Computed values

zirconium nitride [P63/mmc, No. 194], -1.5% biaxial strain in the (0001) plane, other dimensions held | CHGNet 0.3.0 (machine-learned potential) | lowest zone-center optical phonon frequency (negative if imaginary): 111.6 cm⁻¹
ordered Mg0.5Zn0.5O [P-6m2, No. 187], +1.6% uniaxial strain along [0001] | rigid-ion Morse (force field) | lowest zone-center optical phonon frequency (negative if imaginary): 210.8 cm⁻¹
MgCdZn2O4 [Cm, No. 8] | MACE-MPA-0 (machine-learned potential) | lowest zone-center optical phonon frequency (negative if imaginary): 66.61 cm⁻¹
ordered Sn0.1Ge0.9 [Imm2, No. 44] | PET-OMAD-S (machine-learned potential) | lowest zone-center optical phonon frequency (negative if imaginary): 49.23 cm⁻¹
Al2CS [R3m] | DFT-PBE | lowest zone-center optical phonon frequency (negative if imaginary): 147.6 cm⁻¹ | ε_∞ (isotropic average): 7.014 | mean long-wavelength refractive index: 2.648
BaSrTa2O6 [Amm2, No. 38] | MACE-MPA-0 (machine-learned potential) | lowest zone-center optical phonon frequency (negative if imaginary): 65.57 cm⁻¹
Mg6N2PSb [P4/mmm, No. 123] | DFT-PBEsol | lowest zone-center optical phonon frequency (negative if imaginary): 128.0 cm⁻¹
ZrTiS2Se2 [P3m1, No. 156], -2% biaxial strain in the (0001) plane | PBE+D3(BJ) | lowest zone-center optical phonon frequency (negative if imaginary): 36.97 cm⁻¹
molybdenum diselenide, free-standing 2D crystal, on the lattice of MoS2 | DFT-PBE | lowest zone-center optical phonon frequency (negative if imaginary): 165.4 cm⁻¹
Mg7S5Se2 [I-4m2] | DFT-PBEsol | lowest zone-center optical phonon frequency (negative if imaginary): 45.58 cm⁻¹
Zn2SSe [P63mc] | DFT-PBE | lowest zone-center optical phonon frequency (negative if imaginary): 44.22 cm⁻¹
InGaAl2O6 [Cm, No. 8] | SevenNet-0 (machine-learned potential) | lowest zone-center optical phonon frequency (negative if imaginary): 71.01 cm⁻¹